TiSnSe4, sheet, -1.5% biaxial strain in its plane; PBEsol; vacuum work function 5.7 eV